* Sr2Ni5Zn5 (Cmmm), spin-orbit: if heavy: DFT (r2SCAN) 300 K resistivity of 8-nm-wide square nanowires from r2SCAN, corrected for spin-orbit interaction where applicable 26.7 μΩ cm